First-principles data

According to PBEsol, RuPtP (space group F-43m) ((110) in-plane biaxial strain of +0.5%) has an electronic DOS in a window of about ±0.2 eV centered on the Fermi energy of 0.344 states/eV per atom, an average Fermi velocity of 8.415 10⁵ m/s, a strain energy of 0.718 meV/atom and a mean in-plane stress (negative in compression) of 1.805 GPa.
According to BEEF-vdW, Ta3TeSe5 (space group Cm) (remark: doubtful) has an electronic DOS in a window of about ±0.2 eV centered on the Fermi energy of 0.416 states/eV per atom.
According to PBEsol, NiAg3O6 (space group Cmmm) (on the lattice of NiCu3O6) has an electronic DOS in a window of about ±0.2 eV centered on the Fermi energy of 0.677 states/eV per atom.
At the PBEsol+SOC level, AsTe (space group Fm-3m) (uniaxial [001] strain of -1%) shows an electronic DOS in a window of about ±0.2 eV centered on the Fermi energy of 0.500 states/eV per atom, an average Fermi velocity of 15.15 10⁵ m/s, a strain energy of 1.124 meV/atom and a uniaxial stress (+ tensile, − compressive) of -1.479 GPa.
According to vdW-DF3-opt2, ZrCo2Sb2 (space group P-3m1) (external pressure of 3 GPa) has an electronic DOS in a window of about ±0.2 eV centered on the Fermi energy of 0.772 states/eV per atom.
According to PBEsol+SOC, YB6 (space group Pm-3m) has an electronic DOS in a window of about ±0.2 eV centered on the Fermi energy of 0.122 states/eV per atom.
At the PBEsol level, Nb2V2B3 (space group C2/m) shows an electronic DOS in a window of about ±0.2 eV centered on the Fermi energy of 0.468 states/eV per atom, a VRH shear modulus G of 121.5 GPa, a VRH Young's modulus of 301.9 GPa, a ν (Hill average) of 0.243, a longitudinal sound velocity v_l (polycrystalline) of 7.528 km/s and a transverse wave speed c_T in a polycrystalline solid of 4.387 km/s.
According to r²SCAN, BeCu4S5 (space group R3m) ((11-20) in-plane biaxial strain of -1%) has an electronic DOS in a window of about ±0.2 eV centered on the Fermi energy of 0.636 states/eV per atom, a strain energy of 1.653 meV/atom and a mean in-plane stress (negative in compression) of -1.347 GPa.
At the OFR2 level, tungsten disilicide (space group Cmcm) shows an electronic DOS in a window of about ±0.2 eV centered on the Fermi energy of 0.306 states/eV per atom.
At the optB88-vdW level, RuCo2NiPtAl5 (space group Amm2) shows an electronic DOS in a window of about ±0.2 eV centered on the Fermi energy of 0.445 states/eV per atom.
At the HSE06 level, tungsten digermanide (space group I4/mmm) ((110) in-plane biaxial strain of -2.4%) shows an electronic DOS in a window of about ±0.2 eV centered on the Fermi energy of 0.076 states/eV per atom, a strain energy of 29.54 meV/atom and a mean in-plane stress (negative in compression) of -14.00 GPa.
According to WC, TiNi2Al5 (space group I4/mmm) has an electronic DOS in a window of about ±0.2 eV centered on the Fermi energy of 0.308 states/eV per atom.
According to LAK, Mn2IrCo2PdGa2 (space group P-4m2) (external pressure of 2 GPa) has an electronic DOS in a window of about ±0.2 eV centered on the Fermi energy of 0.331 states/eV per atom, a spin polarisation near the Fermi level of 4.60 % and a maximum local spin moment of 3.612 μB.
According to BLYP, distrontium cuprate (space group Immm) ((100) in-plane biaxial strain of +1.5%) has an electronic DOS in a window of about ±0.2 eV centered on the Fermi energy of 0.122 states/eV per atom.
At the r²SCAN+SOC level, SrCu2GeSb2 (space group P-3m1) ((0001) in-plane biaxial strain of -2%) shows an electronic DOS in a window of about ±0.2 eV centered on the Fermi energy of 0.102 states/eV per atom, a strain energy of 5.591 meV/atom and a mean in-plane stress (negative in compression) of -1.825 GPa.
According to r²SCAN, SrAg2Si2 (space group I4/mmm) ((001) in-plane biaxial strain of +2%) has an electronic DOS in a window of about ±0.2 eV centered on the Fermi energy of 0.310 states/eV per atom, a strain energy of 5.496 meV/atom and a mean in-plane stress (negative in compression) of 2.182 GPa.